Simulation summary

Compound & Space group & Theory & Remark & Formation energy [eV/atom] \\
\hline
TiSi3C4 & Amm2 & DFT (LDA) & doubtful: it includes the strain energy of another functional's geometry & -0.1 \\
Nb4Ru2Mo3 & P-3m1 & MACE-MPA-0 (machine-learned potential) & - & -0.2 \\
SrPtP & P-6m2 & hybrid DFT (HSE06) & - & -1.2 \\
LaAuOSe & P4/nmm & vdW-DF-C09 & - & -2.0 \\